## reaction Ni(CH2CHCH2)Cp(g) + 6 SiH2Cl2(g) → NiSi2(s) + CpH(g) + 4 SiHCl3(g) + CH3CHCH2(g) + 3 H2(g)
rev-vdW-DF2 results
remark: this method missed its lab check, putting depositions too far uphill
ΔE_rxn (electronic): -2.55 eV
ΔG_rxn (200 °C, each gas at 1 bar): -3.41 eV
ΔG_rxn (300 °C, each gas at 1 bar): -3.59 eV
ΔG_rxn (400 °C, each gas at 1 bar): -3.78 eV

## reaction Ir(C2H4)2Cp(g) + 18 H2O(g) → Ir(s) + 9 CO2(g) + 49/2 H2(g)
RPBE//rev-vdW-DF2 results
remark: this method missed its lab check, putting depositions too far uphill
ΔE_rxn (electronic): 6.48 eV
ΔG_rxn (200 °C, each gas at 1 bar): -5.07 eV
ΔG_rxn (300 °C, each gas at 1 bar): -6.58 eV
ΔG_rxn (400 °C, each gas at 1 bar): -8.17 eV